Computed values

The reaction O-Sn(NMe2)2(OH)* + H2O → O-Sn(NMe2)(OH)2* + HNMe2 (co-reactant's ligand exchange; following O-H* + Sn(NMe2)4 → O-Sn(NMe2)3* + HNMe2 and then O-Sn(NMe2)3* + H2O → O-Sn(NMe2)2(OH)* + HNMe2; the grafted Sn is bonded to one O of the surface) on (101)-oriented alpha-cristobalite SiO2 with a silanol number of 4.9 OH/nm2 (all single silanols) (in-plane supercell area of 1.63 nm²) was studied in r²SCAN+rVV10, where its slab HOMO energy vs. vacuum before reaction equals -5.57 eV, its lowest unoccupied orbital energy of the unreacted slab on the vacuum scale equals -2.01 eV and its outward dipole moment of the cell at the transition state relative to the unreacted surface equals 0.11 e Å.